Computed values

With rev-vdW-DF2, we obtain for Sn(OMe)4 adsorbed on bare Cu(111) (molecular adsorbate, areal density 1.14 nm⁻²) (remark: partly dissociated, with a bond stretched by over 18%) a shortest bond from adsorbate Sn to surface Cu of 2.50 Å.